crystal & symmetry & case & method & remark & result \\
\hline
Sb2Se2Te & R3m & sheet, 1 layer & r²SCAN+D3(BJ) & - & average nearest-neighbor distance ⟨d$_{NN}$⟩ 2.902 angstrom; distance between the outermost atomic planes 6.954 angstrom; a-axis length 4.096 angstrom \\
ordered Mg$_{0.75}$Zn$_{0.25}$Se$_{0.5}$S$_{0.5}$ & P4/mmm & - & PBEsol & doubtful & electronic DOS in a window of about ±0.4 eV centered on the Fermi energy 0.047 states/eV per atom \\
InGa$_2$Al$_3$P$_6$ & Cm & - & PBEsol & - & mean atomic volume 21.1 Å³/atom \\
Ru2CSi & P21 & (100) surface, 13.2 Å film & PBEsol & - & surface energy σ 2.16 J m-2 \\
Nb$_3$W$_2$C$_2$N$_3$ & P3m1 & - & PBEsol & - & electronic DOS in a window of about ±0.4 eV centered on the Fermi energy 0.169 states/eV per atom \\
Pb$_7$S$_6$Se & C2/m & (1 0 0) facet, slab thickness = 8.6 Å & PBEsol & doubtful: it includes the strain energy of another functional's geometry & surface energy σ 0.47 J m-2 \\
TaTi$_3$Si$_4$ & Pmmm & neutral nitrogen interstitial, 32-atom simulation cell & PBE & - & electronic DOS in a window of about ±0.4 eV centered on the Fermi energy 0.582 states/eV per atom \\
PtCoCu$_6$ & P4/mmm & - & BLYP & doubtful & electronic DOS in a window of about ±0.4 eV centered on the Fermi energy 0.699 states/eV per atom; spin polarization near E$_F$ -52.13 % \\
orthorhombic platinum monosilicide & Pnma & - & LDA & - & electronic DOS in a window of about ±0.2 eV centered on the Fermi energy 0.232 states/eV per atom \\
HgTeWO$_6$ & P$\bar{4}$2$_1$m & - & PBE & - & elastic constant C$_{13}$ 19.22 GPa; elastic constant C$_{33}$ 39.80 GPa; elastic constant C$_{44}$ 12.17 GPa \\
ThCr2Si2-type LaPd$_2$As$_2$ & - & - & WC & - & electronic DOS in a window of about ±0.2 eV centered on the Fermi energy 0.333 states/eV per atom \\
fluorite-type cobalt disilicide & - & (1 1 0) facet, slab thickness = 7.5 Å & PBEsol & - & average nearest-neighbor distance ⟨d$_{NN}$⟩ 2.289 angstrom; slab thickness between the outermost nuclei 5.698 angstrom; shortest interatomic contact 2.288 angstrom \\
barium zirconium oxide (BaZrO$_3$) & I4/mcm & (1 0 0) facet, slab thickness = 11.9 Å & r2SCAN & - & ionization energy 6.16 eV \\
In$_2$Ga$_4$Se$_3$S$_3$ & Cm & silicon dopant on a gallium site (next to 1 In, 2 S and 1 Se), dopant: Si, 25% & r²SCAN+D3(BJ) & - & a-axis length 18.94 angstrom; b 3.937 angstrom; unit-cell edge length c 8.196 angstrom; average of the 4 shortest interatomic distances from the doping site 2.354 angstrom; relative change in volume per atom -0.249 % \\
SnPtS$_4$ & P2/m & 2D sheet, 1 ML & r²SCAN+rVV10 & doubtful: it includes the strain energy of another functional's geometry & E$_{form}$ -0.49 eV per atom \\
Ga$_3$As$_2$Sb & C2 & (1 0 0) facet, slab thickness = 18.5 Å & PW91 & doubtful: it includes the strain energy of another functional's geometry & surface energy σ 0.50 J m-2 \\